Computed values

According to HSEsol, the neutral germanium vacancy in Mn3Nb2Ge (R-3m) (24 atoms per supercell) (remark: doubtful) has a net spin magnetisation per cell of 35.16 μB.

According to GFN1-xTB (tight binding), a neutral Se-on-S antisite (site 1 of 3) in TaW3S3Se5 (Pm) (24-atom cell) has an average DOS within approximately ±0.4 eV of the Fermi level of 0.376 states/eV per atom.

At the DFT-LDA level, an arsenic dopant on a tellurium site (site 1 of 4) in ordered In0.25Al0.75Te (P6_3mc) (sublattice concentration 1/24) (remark: doubtful: it includes the strain energy of another functional's geometry) shows a substitution energy of 0.81 eV.

At the r2SCAN meta-GGA level, V2Co4Si3Ge (Amm2) shows an average DOS within approximately ±0.4 eV of the Fermi level of 0.804 states/eV per atom, a spin polarization near E_F of 12.69 %, a maximum site-projected spin moment of 2.107 μB and an enthalpy of mixing ΔH_mix from the I4/mmm end members Co2VSi2 and Co2VGe2 of -4.135 meV atom⁻¹.